{"formula": "Pt2NiCu3", "sg": "C2/m", "case": "(100) surface, 7.8 Å film", "xc": "r2SCAN meta-GGA", "electronic density of states near the Fermi level (within about 0.2 eV) [states/eV per atom]": 0.709}
{"formula": "TaMo₂C", "case": "thin film exposing the (112̄0) face, thickness: approx. 8 Å, indexing: ordered cell", "xc": "r2SCAN meta-GGA", "electronic density of states near the Fermi level (within about 0.2 eV) [states/eV per atom]": 0.752}
{"formula": "Pd₃CuGa₂(010) surface", "sg": "Ibam, no. 72", "case": "19.7 Å thin film", "xc": "HSE12s", "remark": "doubtful", "electronic density of states near the Fermi level (within about 0.2 eV) [states/eV per atom]": 0.268}
{"formula": "V2WB6", "sg": "P6/mmm", "case": "(10-10) surface, 4.5 Å film", "xc": "r2SCAN meta-GGA", "remark": "doubtful", "electronic density of states near the Fermi level (within about 0.2 eV) [states/eV per atom]": 0.312}
{"formula": "ScPt₅Zn₄(101) surface", "sg": "P4/mmm, no. 123", "case": "11.4 Å thin film", "xc": "SOGGA", "electronic density of states near the Fermi level (within about 0.2 eV) [states/eV per atom]": 0.311}
{"formula": "Zr₄Sn₂CN(112̄0) surface", "sg": "P3̄m1, no. 164", "case": "5.0 Å thin film", "xc": "DFT-LDA", "electronic density of states near the Fermi level (within about 0.2 eV) [states/eV per atom]": 0.711}
{"formula": "Fe₃Sn", "case": "thin film exposing the (101̄0) face, thickness t ≈ 9 Å", "xc": "BLYP", "electronic density of states near the Fermi level (within about 0.2 eV) [states/eV per atom]": 0.752, "spin polarization near the Fermi level [%]": -21.17, "maximum site-projected spin moment [Bohr magnetons]": 2.537}
{"formula": "IrCo₂Pt(100) surface", "sg": "P4/nmm, no. 129", "case": "5.6 Å thin film", "xc": "DFT (PBEsol)", "electronic density of states near the Fermi level (within about 0.2 eV) [states/eV per atom]": 1.695, "spin polarization near the Fermi level [%]": -31.06, "maximum site-projected spin moment [Bohr magnetons]": 1.918}
{"formula": "TiCoNiZn(110) surface", "sg": "F4̄3m, no. 216", "case": "10.2 Å thin film", "xc": "r2SCAN meta-GGA", "electronic density of states near the Fermi level (within about 0.2 eV) [states/eV per atom]": 0.655}
{"formula": "Zr₂NbCN₂", "sg": "P3̄m1, no. 164", "xc": "optB88-vdW", "electronic density of states near the Fermi level (within about 0.2 eV) [states/eV per atom]": 0.316}
{"formula": "Ag₄ZnIn₂(100) surface", "sg": "C2/m, no. 12", "case": "11.9 Å thin film", "xc": "DFT (PBEsol)", "remark": "doubtful", "electronic density of states near the Fermi level (within about 0.2 eV) [states/eV per atom]": 0.397}
{"formula": "RhCo", "sg": "P-3m1", "case": "(10-10) surface, 9.0 Å film", "xc": "DFT (PBEsol)", "electronic density of states near the Fermi level (within about 0.2 eV) [states/eV per atom]": 1.441, "spin polarization near the Fermi level [%]": -24.50, "maximum site-projected spin moment [Bohr magnetons]": 1.880}